## NbPd6Sn (#123), neutral palladium vacancy defect (VPd) (next to 2 Nb, 8 Pd and 2 Sn), 32 atoms per supercell
PBEsol results
N(E) within ~0.4 eV of E_F: 0.552 states/eV per atom

## Ti3AlC2 (#194), sulfur substituting for carbon (SC), 1 in every 16 substituted
r2SCAN results
N(E) within ~0.4 eV of E_F: 0.326 states/eV per atom

## TiCo3 (C2/m), Ta substituting for Ti (site 1 of 2), 1 in 9
vdW-DF2 results
N(E) within ~0.4 eV of E_F: 1.504 states/eV per atom
cell spin magnetic moment: 0.005 μ_B
largest local magnetic moment (spin contribution): 0.015 μ_B

## Pt2Al3 (#164), titanium substituting for platinum (TiPt), 1 in every 18 substituted
rev-vdW-DF2 results
N(E) within ~0.4 eV of E_F: 0.292 states/eV per atom